First-principles data

Calculations on InGa$_{3}$As$_{4}$ (#25) (+0.5% (010) biaxial strain) with r2SCAN+D4 yield an E$_{strain}$ of 0.553 meV atom⁻¹ and a mean in-plane normal stress in the tension-positive convention of 0.738 GPa.

Calculations on LiAg$_{4}$Br$_{5}$ (#87) with vdW-DF-cx yield a hole effective mass m$_{h}$* harmonically averaged over directions of 0.906 mₑ.

Calculations on CoSn$_{2}$ (#140) with DFT-r2SCAN yield a phonon-limited basal-plane resistivity at room temperature of 10.32 micro-ohm cm, a phonon contribution to the c-axis resistivity at room temperature of 21.45 micro-ohm cm, an electron-phonon coupling constant λ of 0.236 and an electronic mean free path at room temperature of 12.43 nm.

Calculations on B2NP (Pmc21) (+2.4% biaxial strain in the (001) plane) with GFN1-xTB (tight binding) yield a cell volume per atom of 9 Å³/atom.

Calculations on BaCaCuAl (R3m) with DFT-PBEsol yield a resistivity ρ at 300 K of 66 micro-ohm cm.

With r2SCAN+rVV10, we obtain for CdSnBr$_{4}$ (#12) a lattice constant a of 14.65 Å, a b-axis lattice constant of 4.108 Å, a c-axis length of 7.283 Å, a calculated density of 4.856 g/cm³, a mean NN distance of 2.821 Å and an average distance between Sn and its 6 nearest neighbours of 2.978 Å.

Calculations on Mg6Pd2Ga (P-3m1) with DFT-PBEsol (remark: without LO-TO splitting) yield a highest-frequency Γ mode without LO–TO splitting of 306 cm^-1.

Calculations on half-Heusler LiZnP (at 9 gigapascals) with ωB97X yield a calculated energy gap of 6.1 eV. In experiments on LiZnP (half-Heusler, F-43m) at ambient pressure, the band gap is 2.04 eV.

Calculations on HfSTe (P3m1) with r2SCAN+D3(BJ) yield a cell volume per atom of 27 Å³/atom.

Calculations on TiCrRu5Ir (Amm2) with r2SCAN+SOC yield a near-Fermi-level density of states (DOS, window half-width ≈ 0.2 eV) of 0.979 states/eV per atom.

With DFT-r2SCAN, we obtain for Sc$_{2}$GeS (#166) (fixed Sc$_{2}$SiS cell) a near-Fermi-level density of states (DOS, window half-width ≈ 0.2 eV) of 0.238 states/eV per atom and an average band velocity magnitude at E$_{F}$ of 5.081 10⁵ m/s.

With AM05, we obtain for HfTaW$_{2}$Si$_{2}$ (#42) a near-Fermi-level density of states (DOS, window half-width ≈ 0.2 eV) of 0.726 states/eV per atom.

Calculations on BaSrB2Se5 (P1) with r2SCAN+D4 yield a calculated energy gap of 2.4 eV.

With vdW-DF3-opt1, we obtain for CsMg$_{4}$PAs$_{2}$ (#123) (+2% biaxial (100) strain at constant perpendicular cell length) (remark: without LO-TO splitting) a highest-frequency Γ mode without LO–TO splitting of 313 cm^-1.

Calculations on Na2HgSiS4 (I-42m) (-3% uniaxial strain along [110]) with DFT (LDA) yield a cell volume per atom of 23 Å³/atom.

With DFT-HSE06, we obtain for Ni$_{2}$Al (#36) a calculated energy gap of 0.0 eV.